Simulation summary

At the DFT-r2SCAN level, Ni2WSi (No. 156) shows a density of 11.55 g/cm³, an energy above competing phases of 182 meV/atom, a cohesive energy of 5.70 eV/atom and a states at Fermi level of 0.78 per eV per atom. At the r2SCAN+U level, Co3O2(BO3) (No. 10) shows a density of 5.26 g/cm³, an energy above competing phases of 44 meV/atom and a states at Fermi level of 0.26 per eV per atom.